Simulation summary

Calculations on Ni incorporated on the Sb sublattice in rhombohedral diantimony tritelluride with r2SCAN+rVV10 with HSE06 band edges (remark: a further charge may be stable; this method missed its lab check) yield a most positive stable charge state of 0.00 e.

With r2SCAN with HSE06 band edges, we obtain for an interstitial Li atom in zinc-blende ZnS (remark: a lower state may be missing) a most positive stable charge state of 1 e and a minimum stable charge state of 0.00 e.